Formula & Space group & Case & Method & Result \\
\hline
coloradoite (mercuric telluride) & - & $\mathrm{Cu_{Hg}}$, site fraction 1/16 & DFT (PBEsol) & unit cell dimension a 6.470 Å; mean dopant-site bond length (CN = 4) 2.558 Å; change in average atomic volume -2.529 % \\
AlCrMnO$_6$V & R3 & - & PET-OMat-S (machine-learned potential) & elastic stiffness c44 74.49 GPa; max. Γ phonon freq. (computed cell) 666.7 1/cm \\